First-principles data

According to G₀W₀@r2SCAN (with r2SCAN's spin-orbit coupling added), Pb5Bi2S8 [P-3m1] has a theoretical least direct gap by G0W0 with spin-orbit coupling of 0.68 eV and a theoretical excess of the least direct gap over the band gap by G0W0 with spin-orbit coupling of 0.00 eV. According to r²SCAN, Mn5Pd [Cmmm] has a largest atomic moment of 3.85 μB, a magnetisation of 0.00 T, a size of the spin polarisation at Fermi level of 0.00 % and a lead of parallel spins over the best other order of -211 meV per magnetic atom. At the GW (G₀W₀@r2SCAN) level, monoclinic Be2Sn2As3P [C2, no. 5] (start: r²SCAN) shows a theoretical band gap of 1.54 eV. According to HSE06, rhombohedral Ra4SrZr5O15 [R-3m, no. 166] has a theoretical band gap with spin-orbit coupling of 4.68 eV. At the r²SCAN level, triclinic Y16Bi15CoO48 [P1, no. 1] shows a volume of 16.0 Å³ per atom. At the r2SCAN+rVV10 level, monoclinic Hg8Cd24AlTe32 [Cm, no. 8] (nonmagnetic calculation) shows a volume of 34.5 Å³ per atom. According to r2SCAN+rVV10, trigonal Hg5Te4Se [P3m1, no. 156] has a density of 7.87 g/cm³, an energy above competing phases of 21 meV/atom, a cohesive energy of 1.80 eV/atom and a states at Fermi level of 0.02 per eV per atom. At the r²SCAN level, orthorhombic Hf3MoCu2 [Cmmm, no. 65] shows a magnetic moment of 0.00 μB per atom. At the r²SCAN level, the (001) surface plane of tetragonal ZrPd2Cu [I4/mmm, no. 139] shows a surface energy of 1.90 J/m². According to r²SCAN, tetragonal Ti3AlN [P4/mbm, no. 127] (nonmagnetic calculation) has a density of 4.42 g/cm³, a cohesive energy of 5.53 eV/atom and a states at Fermi level of 0.669 per eV per atom. At the r2SCAN+rVV10 level, trigonal Cd2AlSbTe2 [P3m1, no. 156] shows a formation energy of -0.41 eV per atom. According to HSE06, monoclinic Ca16AuSi7O32 [Cm, no. 8] has a theoretical band gap of 1.91 eV. According to DFT (HSE06), monoclinic Ag2NiMnO4 [P2/m, no. 10] (start: HSE06) has a band gap of the HSE06 run from which G0W0 starts of 1.43 eV. At the r²SCAN level, monoclinic NaMn(SeO4)2 [C2/m, no. 12] shows an elongation of the equilibrium shape of 1.08, a flatness of the equilibrium shape of 1.51, a share of the equilibrium shape on its main form of face of 39 %, a mean surface energy of the equilibrium shape of 0.32 J/m², a formation energy of a 5 nm particle of -1.146 eV per atom and a sphericity of the equilibrium shape of 0.851. At the the study of a defect (r2SCAN, against HSE06's band edges) level, interstitial Fe in pseudowollastonite-type SrGeO3 [C2/c] shows a defect's formation energy in mid-gap, under the growth that favours it of 0.61 eV and an interstitial's formation energy in mid-gap, from its element of 0.58 eV. According to a hydrogen-like model (on r2SCAN+rVV10's band mass), a zinc atom occupying an indium lattice site in rhombohedral CdInPS [R3m, no. 160] (remark: a hydrogen-like estimate) has a defect's acceptor level, above the valence-band top of 0.06 eV and a defect's deepest level, from the nearer band edge of 0.06 eV. At the r2SCAN+rVV10 level, tetragonal KIn2Bi3 [P-421m, no. 113] shows a magnetic moment of 0.00 μB per atom. According to HSE06, monoclinic SrCa3Sn4O12 [Pm, no. 6] has a theoretical band gap of 4.07 eV. At the vdW-DF-cx level, Sb3AsS6 [Pmc21] shows a density of 4.57 g/cm³ and an energy above competing phases of 7 meV/atom. According to r²SCAN, dilute-limit Se incorporation in orthorhombic TiNb3C4 [Cmmm, no. 65] has a heat of solution of Se on C's site of 2.09 eV, a heat of solution of Se on C's site at saturation of 3.10 eV and a change of volume by one atom of Se on C's site of 13.9 Å³. According to HSE06+D3, CsBrF [I4/mmm] has a theoretical band gap of 4.04 eV. According to r²SCAN, B2 RuGa has an energy of the cheapest swap of two unlike atoms of 1.49 eV. According to a hydrogen-like model (on r2SCAN+rVV10's band mass), interstitial copper in orthorhombic Cd2ZnSe3 [Imm2, no. 44] (remark: a hydrogen-like estimate) has a defect's donor level by DD-RSH-CAM, below the conduction-band bottom of 0.02 eV and a defect's deepest level by DD-RSH-CAM, from the nearer band edge of 0.02 eV. According to r²SCAN, orthorhombic Na2AuBi [Cmcm, no. 63] has a shear modulus of 13 GPa and a Young's modulus of 34 GPa.